Computed values

With r2SCAN+rVV10, we obtain for a surface Ru atom (bonded to 6 Al and 4 Ru, and to Al of the adsorbate; level with the adsorbate-free surface's top heavy atom) beside intact adsorbed AlHMe2 on clean RuAl(110) slab (surface coverage 1.00 nm⁻²) (remark: partly dissociated, with a bond stretched by over 18%; at best metastable, as a reacted form is lower) a minimum Ru–Al bond length of 2.57 Å, a maximum Ru–Al bond length of 2.60 Å, a minimum bond distance r_min(Ru–Ru) of 2.87 Å, a Ru-Ru bond length (max) of 3.10 Å and a Ru–Al bond length to the adsorbate of 2.70 Å.